Computed values

crystal & system & functional & remark & segregation energy at the most favorable segregation site, referenced to the lowest-energy bulk Mo site (negative means segregation is favorable) [eV] \\
\hline
Si at the Σ13(431)[-111] symmetric tilt GB in bcc Mo & GB solute coverage = 0.99 atoms nm⁻² & RPBE & the same calculation in r2SCAN missed its lab check & -0.70 \\